At the PBEsol+D3(BJ) level, Al1 In1 P1 Sb1 (11-20) (space group R3m) (6.4 Å slab) shows an ionization potential of 5.04 eV.

According to DFT-PBE, the (100) surface of AlGa2N3 (space group Imm2) (9.5 Å film) has an ionization potential of 5.70 eV.

According to DFT-PBE, Al1 Cl1 Cu1 N1 (11-20) (space group P3m1) (8.1 Å slab) has an ionization potential of 5.17 eV.

According to DFT-HSE06, rock-salt SrO (110) (3.6 Å slab) has an ionization potential of 4.04 eV.

According to DFT-PBEsol, Al2 O5 Si1 (001) (space group Cmcm) (4.5 Å slab) has an ionization potential of 5.25 eV.

According to DFT-PBEsol, Cd3 Te4 Zn1 (010) (space group Cm) (6.8 Å slab) has an ionization potential of 5.46 eV.

According to r2SCAN+D3(BJ), 3C-SiC (110) (space group F-43m) (H-passivated thin film, t = 13.9 Å) has an ionization potential of 5.29 eV.

At the DFT-HSE06 level, a thin (010)-oriented layer of As1 Cd1 (~8 Å thick, outermost As replaced by Bi) shows an ionization potential of 4.32 eV.

When SiO2 (amorphous) is measured, the ionisation energy is 9.4 eV. According to DFT-r2SCAN, the (001) surface plane of stishovite (SiO₂) (space group P4₂/mnm) (4.0 Å slab) has an ionization potential of 7.27 eV.

At the DFT-PBEsol level, Ge1 N4 Si2 (010) (space group P2₁/m) (5.9 Å slab) shows an ionization potential of 6.06 eV.

According to DFT-PBE, Al5 As2 P3 (11-20) (space group R3m) (7.9 Å slab) has an ionization potential of 5.58 eV.

In the lab, AlAs (F-43m) shows an ionisation energy of 6 eV. According to revPBE, wurtzite AlAs (10-10) (10.4 Å slab) has an ionization potential of 5.18 eV.

At the DFT-PBE level, pyrite-type ZnS₂ (001) (9.0 Å slab) shows an ionization potential of 5.15 eV.

At the MS2 level, Ge1 Sn1 (110) (space group F-43m) (H-passivated thin film, t = 10.8 Å) shows an ionization potential of 4.61 eV.

According to DFT-r2SCAN, c-BP (110) (11.2 Å slab) has an ionization potential of 5.74 eV.

At the DFT-PBEsol level, Al1 As3 In2 (100) (space group Imm2) (6.3 Å slab) shows an ionization potential of 5.08 eV.

According to DFT (LDA), a 2D sheet of S1 Se1 W1 (space group R3m) (4L) (remark: doubtful) has an ionization potential of 5.84 eV.

At the HSE06@PBE level, a thin (100)-oriented layer of O2 Zr1 (~8 Å thick, outermost O replaced by Se) shows an ionization potential of 6.93 eV.

According to DFT-PBE, Al1 Ga1 N2 (11-20) (space group P3m1) (4.8 Å slab) has an ionization potential of 5.43 eV.

According to PBE+D3(BJ), a 2D sheet of Bi1 Sb1 Te3 (space group R3m) (3L) (remark: doubtful) has an ionization potential of 4.80 eV.

According to HSE06@PBE, Ge1 O2 (001) (space group Pa-3) (9.5 Å slab) has an ionization potential of 8.86 eV.

According to DFT-PBEsol, a 2D sheet of Ga2 In1 S1 Se2 has an ionization potential of 5.93 eV.

At the RPBE level, beta-Si₃N₄ (0001) (space group P6₃/m) (4.4 Å slab) shows an ionization potential of 5.72 eV.

According to HSE06@PBE, a 2D sheet of Mo1 S1 Se1 (space group Pm) (2L) (remark: doubtful) has an ionization potential of 5.30 eV.